Nb3Pd on amorphous HfSiO4 | r²SCAN with HSE06 band edges (remark: a learned potential made the glass; doubtful) | hole barrier 4.521 eV
PdSb electrode on HfO2 | r²SCAN with HSE06 band edges (remark: a learned potential made the glass; doubtful) | hole barrier 3.137 eV
crystalline WN electrode on HfSiO4, interfacial oxygen 4.5 nm⁻² | r²SCAN with HSE06 band edges (remark: a learned potential made the glass; doubtful) | hole barrier 3.849 eV
IrRu electrode on SiO2 | r²SCAN with HSE06 band edges (remark: a learned potential made the glass; doubtful) | hole barrier 4.675 eV
Fe3Ru electrode on HfO2 | r²SCAN with HSE06 band edges (remark: a learned potential made the glass; doubtful) | hole barrier 3.554 eV
P0.8Al0.2O2.3 gate dielectric on GaN | r²SCAN with hybrid band edges (remark: a learned potential made the glass) | hole barrier 1.185 eV
Pd(111)/BiOBr monolayer junction | r²SCAN+rVV10 with HSE06 band edges (remark: this method failed a lab check: a barrier's change between two contacts, against spectra) | hole barrier 3.299 eV
crystalline IrPt on amorphous HfO2 with 7 O/nm² between them | r²SCAN with HSE06 band edges (remark: a learned potential made the glass; doubtful) | hole barrier 1.705 eV
Rh3Hf on amorphous ZrO2 | r²SCAN with HSE06 band edges (remark: a learned potential made the glass; doubtful) | hole barrier 3.504 eV
crystalline Pt3Ta electrode on HfO2 | r²SCAN with HSE06 band edges (remark: a learned potential made the glass; doubtful) | hole barrier 3.301 eV
RuSr on amorphous Al2O3 | r²SCAN with HSE06 band edges (remark: a learned potential made the glass; doubtful) | hole barrier 5.148 eV
Tb2O3 gate dielectric on 4H-SiC | r²SCAN with hybrid band edges (remark: a learned potential made the glass; 4f levels left out) | hole barrier 2.427 eV
Pd3Co electrode on Al2O3 | r²SCAN with HSE06 band edges (remark: a learned potential made the glass; doubtful) | hole barrier 3.436 eV
Cr3Zr on amorphous SiO2 | r²SCAN with HSE06 band edges (remark: a learned potential made the glass; doubtful) | hole barrier 5.484 eV
Ir3Pb electrode on ZrO2 | r²SCAN with HSE06 band edges (remark: a learned potential made the glass; doubtful) | hole barrier 3.49 eV
LaPt electrode on SiO2 | r²SCAN with HSE06 band edges (remark: a learned potential made the glass; doubtful) | hole barrier 6.21 eV
Ti3Fe electrode on Al2O3 | r²SCAN with HSE06 band edges (remark: a learned potential made the glass; doubtful) | hole barrier 4.614 eV
amorphous Ge0.9Al0.1O1.95 on GaN | r²SCAN with hybrid band edges (remark: a learned potential made the glass) | hole barrier 2.392 eV
Pb on amorphous ZrO2 | r²SCAN with HSE06 band edges (remark: a learned potential made the glass; doubtful) | hole barrier 3.78 eV
crystalline HfWN2 electrode on Al2O3, interfacial oxygen 7 nm⁻² | r²SCAN with HSE06 band edges (remark: a learned potential made the glass; doubtful) | hole barrier 3.052 eV
AgCa electrode on Al2O3 | r²SCAN with HSE06 band edges (remark: a learned potential made the glass; doubtful) | hole barrier 5.003 eV
Ga0.9Ca0.1O1.45 gate dielectric on GaN | r²SCAN with hybrid band edges (remark: a learned potential made the glass) | hole barrier 1.304 eV
monolayer PbI2 on AuAl2(111) | r²SCAN+rVV10 with HSE06 band edges (remark: this method failed a lab check: a barrier's change between two contacts, against spectra) | hole barrier 2.729 eV
Dy0.9Si0.1O1.55 gate dielectric on 4H-SiC | r²SCAN with hybrid band edges (remark: a learned potential made the glass; 4f levels left out) | hole barrier 2.123 eV